DFT results

Formula & Space group & Case & Method & Remark & Result \\
\hline
B2 MgLa & Pm-3m & - & PBEsol & without LO-TO splitting & highest zone-center phonon frequency 204 cm⁻¹ \\
Ga3AlPAs3 & R3m & +2% biaxial strain in the (0001) plane & GFN1-xTB (tight binding) & - & volume 23.7 Å³ per atom \\
Ge3C & P-3m1 & - & GFN1-xTB (tight binding) & - & volume 18.5 Å³ per atom \\
Mo5W3N8 & P-6m2 & at a pressure of 10 GPa & r2SCAN & - & density of states within about 0.4 eV of the Fermi level 0.349 states/eV per atom \\
Ge7SeTe6 & R3 & -1.2% biaxial strain parallel to (0001) & PBEsol & - & volume 25.2 Å³ per atom \\
CdZnS2 & P3m1 & +3% biaxial strain in the (10-10) plane & HSE06@PBE & - & computed smallest direct gap 2.027 eV \\
Al3Co & R-3m & - & PBE & - & volume 14.4 Å³ per atom \\
HfCdRb2Te4 & P-6m2 & - & PET-OMat-S (machine-learned potential) & - & lowest optical phonon at the zone centre (negative if imaginary) 20.42 cm⁻¹ \\